Calculated properties

With DFT (LDA), we obtain for HfZr2WCl12 (space group R-3m) an E_f of -1.54 eV/atom.

With DFT-PBE, we obtain for CdSnZn2O4 (space group C2/m) an E_f of -1.05 eV/atom.

Calculations on AuGaGeTe4 (space group Ama2) with DFT-PBE yield an E_f of -0.10 eV/atom.

With DFT-PBE, we obtain for NbMoN2 (space group P6_3/mmc) (remark: doubtful: it includes the strain energy of another functional's geometry) an E_f of -0.69 eV/atom.

With DFT-r2SCAN, we obtain for ordered Ga0.25Al0.75As0.5Sb0.5 (space group P3m1) an E_f of -0.37 eV/atom.

Calculations on Mg3NiP2O9 (space group C2/m) with PBE+U yield an E_f of -2.77 eV/atom.

Calculations on Li6FePb2 (space group P-62m) with MACE-MPA-0 (machine-learned potential) yield an E_f of 0.02 eV/atom.

With DFT-PBEsol, we obtain for AgPtCu2Al8 (space group C222) (remark: doubtful: it includes the strain energy of another functional's geometry) an E_f of -0.26 eV/atom.

Calculations on Ta2HfC3 (space group I4/mmm) with DFT (LDA) (remark: doubtful: it includes the strain energy of another functional's geometry) yield an E_f of -0.81 eV/atom.

With PET-OMAD-S (machine-learned potential), we obtain for ordered CdS0.25Se0.25Te0.5 (space group Pm) an E_f of -0.47 eV/atom.

With BLYP, we obtain for Ba2ZrTiO6 (space group P4/mmm) (started as Pmm2) an E_f of -3.51 eV/atom.

With PBE+U, we obtain for Ba2MnF6 (space group Cmce) an E_f of -3.76 eV/atom.

With DFT (LDA), we obtain for ordered Sc0.25In0.5Ga0.25N (space group C2/m) (remark: doubtful: it includes the strain energy of another functional's geometry) an E_f of -0.64 eV/atom.

Calculations on cubic BaZrO3 (space group Pm-3m) with DFT-PBEsol yield an E_f of -3.40 eV/atom. As measured, BaZrO3 (Pm-3m) has a formation enthalpy of -1779.5 kJ/mol, or -3.6886 eV/atom (298 K).

Calculations on Ni3Al4 (space group C2/m) with DFT-PBEsol yield an E_f of -0.41 eV/atom.

With DFT-PBEsol, we obtain for Ti2IrPdSi4 (space group Pm) an E_f of -0.59 eV/atom.

Calculations on Ge3SiO8 (space group C2/m) with SevenNet-l3i5 (machine-learned potential) yield an E_f of -1.85 eV/atom.

With MACE-MPA-0 (machine-learned potential), we obtain for ScBa2TaO6 (space group Pmm2) an E_f of -3.28 eV/atom.

Calculations on ZrSiC2 (space group P3m1) (P3m1 ordering, 12% unlike pairs) with PET-OMAD-S (machine-learned potential) yield an E_f of -0.06 eV/atom.

With r2SCAN+D3(BJ), we obtain for GeGa4Te7 (space group P-3m1) (remark: doubtful: it includes the strain energy of another functional's geometry) an E_f of -0.17 eV/atom.

Calculations on NiFe (space group C2/c) with DFT-PBEsol yield an E_f of 0.00 eV/atom.

Calculations on Sr2BiTaO6 (space group R-3) with DFT-PBEsol yield an E_f of -2.61 eV/atom.

Calculations on Al3PAsSb (space group P3m1) with DFT-PBEsol yield an E_f of -0.32 eV/atom.

Calculations on HgMoNSb (space group P3m1) with DFT-PBE yield an E_f of 0.56 eV/atom.